First-principles data

orthorhombic chrome carbide (001) on a trigonal MgO2H2(0001) substrate was studied in r²SCAN+rVV10 (remark: this method failed a lab check: work of separation), where its work of separation equals 0.512 J/m². Within r²SCAN+rVV10, cubic silver chloride (100) on a tetragonal CZTS(001) substrate, fit 2 is found to have a work of separation of 0.724 J/m² and a shortest distance across of 2.40 Å. cubic cadmium sulfide (110) on a trigonal beryllium fluoride (10-11) substrate was studied in r²SCAN+rVV10, where its work of separation equals 0.468 J/m², its shortest distance across equals 2.18 Å and its interface dipole equals -1.49 eV. cubic zinc telluride (110) on a rhombohedral lanthanum aluminate (11-20) substrate was studied in r²SCAN+rVV10, where its work of separation equals 0.693 J/m², its shortest distance across equals 1.97 Å and its interface dipole equals 0.899 eV. Within r²SCAN+rVV10, hexagonal tungsten disulfide (0001) on a rhombohedral Te4O9(0001) substrate is found to have a work of separation of 0.308 J/m², a shortest distance across of 3.30 Å and an interface dipole of 0.0666 eV. Within r²SCAN+rVV10, C2/c Li3TaO4(001) on P42/ncm AuI(001) is found to have a work of separation of 0.291 J/m², a shortest distance across of 3.28 Å and an interface dipole of 0.0962 eV. Within r²SCAN+rVV10, TiAl(101) on ZrO2(210) (polar orthorhombic hafnia structure) (remark: this method failed a lab check: a work of adhesion's change between two substrates) is found to have a work of separation of 1.94 J/m², a work of adhesion (at most twice the metal's surface energy) of 1.94 J/m² and a contact angle of 93.0 degrees. Within r²SCAN+rVV10, monoclinic lutetium pyrosilicate (010) on a tetragonal copper aluminum disulfide (101) substrate is found to have a work of separation of 1.19 J/m², a shortest distance across of 1.78 Å and an interface dipole of -1.81 eV. Within r²SCAN+rVV10, cubic strontium fluoride (111) on an orthorhombic silver(III) oxide (110) substrate is found to have a work of separation of 0.623 J/m², a shortest distance across of 2.08 Å and an interface dipole of -0.748 eV. P63/mmc La(0001) on P63mc GaN(0001)B, fit 2 was studied in r²SCAN+rVV10 (remark: this method failed a lab check: work of separation), where its work of separation equals 3.53 J/m². cubic potassium chloride (100) on a cubic indium arsenide (110) substrate, fit 2 was studied in r²SCAN+rVV10, where its work of separation equals 0.198 J/m², its shortest distance across equals 2.75 Å and its interface dipole equals -1.05 eV. Within r²SCAN+rVV10, tetragonal magnesium fluoride (100) on a hexagonal molybdenum disulfide (0001) substrate, fit 2 is found to have a work of separation of 0.205 J/m², a shortest distance across of 2.96 Å and an interface dipole of 0.0278 eV.